Compound; Space group; System; Theory; Calculated minimum direct energy gap [eV]
Si4C3Ge; I-42m; at p = 5 GPa; r²SCAN0; 1.573
LiScSe2; R-3m; -; hybrid DFT (HSE06); 3.023
Al2Se5; I4/m; fixed In2Se5 cell; WC; 1.630
Li2BaZrO4; I-42m; -; hybrid DFT (HSE06); 5.841